Computed values

According to r²SCAN, Ti5C4O in #71 has a ΔEf of -1.45 eV/atom.